1. Al$_4$NP$_2$As [No. 156]: MS2 calculated smallest direct gap 0.208 eV